{"formula": "Cs2AgVS4 (cesium silver vanadium sulfide)", "sg": "Fddd, no. 70", "xc": "DFT (r2SCAN)", "bulk elastic modulus [GPa]": 17}
{"formula": "Zr2AuSb3 (zirconium gold antimonide)", "sg": "P-4m2, no. 115", "xc": "r2SCAN+rVV10", "bulk elastic modulus [GPa]": 107}
{"formula": "In3GeO6", "sg": "R-3, no. 148", "xc": "DFT (r2SCAN)", "bulk elastic modulus [GPa]": 161}
{"formula": "Cs4CaF6 (cesium calcium fluoride)", "sg": "R-3c, no. 167", "xc": "r2SCAN+rVV10", "bulk elastic modulus [GPa]": 29}
{"formula": "BaNiTeO6", "sg": "P312, no. 149", "xc": "r2SCAN+U", "bulk elastic modulus [GPa]": 106}
{"formula": "Sm2PtO4 (samarium platinum oxide)", "sg": "Cmce, no. 64", "xc": "DFT (r2SCAN)", "bulk elastic modulus [GPa]": 161}
{"formula": "Sc4CoGe8 (scandium cobalt germanide)", "sg": "Pmm2, no. 25", "xc": "DFT (PBEsol)", "bulk elastic modulus [GPa]": 94}
{"formula": "orthorhombic MnNiGe", "sg": "Pnma, no. 62", "xc": "DFT (r2SCAN)", "bulk elastic modulus [GPa]": 119}
{"formula": "Sc2SnN (scandium tin nitride)", "sg": "P63/mmc, no. 194", "xc": "DFT (r2SCAN)", "bulk elastic modulus [GPa]": 118}
{"formula": "intermetallic Sr6Ca7", "sg": "R-3m, no. 166", "xc": "DFT (r2SCAN)", "bulk elastic modulus [GPa]": 15}
{"formula": "intermetallic LaCu4Al6", "sg": "Pbam, no. 55", "xc": "DFT (r2SCAN)", "bulk elastic modulus [GPa]": 96}
{"formula": "ScTiO", "sg": "P4/nmm", "xc": "DFT (r2SCAN)", "bulk elastic modulus [GPa]": 148}